First-principles data

HSE06 gives HgZnGe2As4 [I-4] a calculated electronic band gap of 0.5 eV.
r²SCANh predicts that Mg7Hg4Zn4GeS16 [I-4, no. 82] has a calculated electronic band gap of 1.2 eV.
HSE06 gives Zn5Te4S [I-4, no. 82] a calculated electronic band gap of 2.4 eV.
HSE06 predicts that C2H4N4 [Cc, no. 9] has a calculated electronic band gap of 6.8 eV.
r²SCAN+rVV10 gives GaSiSe3 [R-3, no. 148] a calculated electronic band gap of 1.2 eV.
HSE06 gives CaCu2O4 [I4_1/a, no. 88] a calculated electronic band gap of 2.3 eV.
r²SCAN predicts that TbAg4Cd [F-43m] (remark: 4f levels left out) has a calculated electronic band gap of 0.0 eV.
HSE06+D3 gives Bi2Sn2Te5 [P-3m1] a calculated electronic band gap of 0.5 eV.
HSE06 gives CsCdInTe3 [Cmcm, no. 63] a calculated electronic band gap of 0.8 eV. As measured, CsCdInTe3 (monoclinic, C2/c) has a band gap of 1.78 eV.
an optimally tuned hybrid with spin-orbit coupling gives Li2Nb4O11 [C2/c, no. 15] a calculated electronic band gap of 4.4 eV.
HSE06 predicts that silver lead pyrophosphate [P-1, no. 2] has a calculated electronic band gap of 4.0 eV.
HSE06 predicts that tetragonal ZrOS [P4/nmm] has a calculated electronic band gap of 1.6 eV.